Calculated properties

free-standing Hf₀.₅Zr₀.₅O₂ slab (parent phase: monoclinic P21/c, orientation: (1̄11), cation layers: 3), bare, with alternating planes of hafnium and zirconium by PBEsol on r2SCAN+rVV10 geometries (remark: not checked against measurements) -> specific surface energy (mean of both faces) 1.13 J m-2, excess energy over the monoclinic bulk crystal (space group P21/c) 516.4 meV per cation, abs(E_vac(top face) − E_vac(bottom face)) 0.01 eV
free-standing HfO₂ slab (parent phase: monoclinic P21/c, orientation: (111), cation layers: 2), surface loading of 4 H₂O for every 49 Å² of each face by LDA on r2SCAN+rVV10 geometries (remark: the same calculation in r2SCAN+rVV10 missed its lab check) -> specific surface energy (mean of both faces, relative to the crystal and free H2O at 0 K) -0.54 J m-2, total-energy change on adsorption per H₂O added to the pristine slab (negative if stabilizing) -1.636 eV